monoclinic Hg₂CrTa₂Se₆ in C2/m
functional: r2SCAN+rVV10
band centre from the Fermi level (filled shells, Se 4p): -3.72 eV

cubic RhGaSb in F4̄3m
functional: r²SCAN
band centre from the Fermi level (filled shells, Sb 5s): -9.94 eV
electrons per atom (filled shells, Sb 5p): 3.0
band centre from the Fermi level (filled shells, Sb 5p): -3.96 eV

orthorhombic Yb₂FeC₄ in Ibam
functional: r²SCAN
band centre from the Fermi level (filled shells, C 2p): -4.86 eV

tetragonal InSnSe in I4/mmm
functional: r2SCAN+rVV10
band centre from the Fermi level (filled shells, Sn 5p): -3.27 eV
electrons per atom (filled shells, Se 4p): 4.5
band centre from the Fermi level (filled shells, Se 4p): -3.47 eV

skutterudite CeFe₄As₁₂
functional: r²SCAN
band centre from the Fermi level (filled shells, As 4s): -11.19 eV
electrons per atom (filled shells, As 4p): 3.3
band centre from the Fermi level (filled shells, As 4p): -3.76 eV

tetragonal ordered LaCu₂As₀.₅P₁.₅ in P4̄m2
functional: r²SCAN
band centre from the Fermi level (filled shells, As 4s): -11.58 eV
electrons per atom (filled shells, As 4p): 3.7
band centre from the Fermi level (filled shells, As 4p): -4.25 eV
electrons per atom (filled shells, P 3p): 4.0
band centre from the Fermi level (filled shells, P 3p): -4.21 eV

rhombohedral Y₈P₃Te₄S in R3̄m
functional: r2SCAN+rVV10
band centre from the Fermi level (filled shells, Te 5p): -3.95 eV
electrons per atom (filled shells, S 3p): 4.7
band centre from the Fermi level (filled shells, S 3p): -5.35 eV

monoclinic Y₃ZrSb₄ in P2/c
functional: r2SCAN+rVV10
band centre from the Fermi level (filled shells, Sb 5p): -2.90 eV

monoclinic Cs₂Sn₂Sb₂Te in C2/m
functional: r2SCAN+rVV10
band centre from the Fermi level (filled shells, Te 5p): -2.11 eV

monoclinic La₄Bi₂SbTe in P2/m
functional: r2SCAN+rVV10
band centre from the Fermi level (filled shells, Bi 6p): -2.20 eV
electrons per atom (filled shells, Sb 5s): 1.5
band centre from the Fermi level (filled shells, Sb 5s): -9.15 eV
electrons per atom (filled shells, Sb 5p): 3.8
band centre from the Fermi level (filled shells, Sb 5p): -2.35 eV
electrons per atom (filled shells, Te 5s): 1.6

monoclinic KCuPaSe₄ in P2₁/m
functional: r2SCAN+rVV10
band centre from the Fermi level (filled shells, Pa 5f): -1.79 eV
electrons per atom (filled shells, Se 4p): 4.5
band centre from the Fermi level (filled shells, Se 4p): -3.06 eV

Ga5P3Te3 in Pmm2
functional: r2SCAN+rVV10
band centre from the Fermi level (filled shells, Te 5s): -11.92 eV
electrons per atom (filled shells, Te 5p): 4.2
band centre from the Fermi level (filled shells, Te 5p): -3.58 eV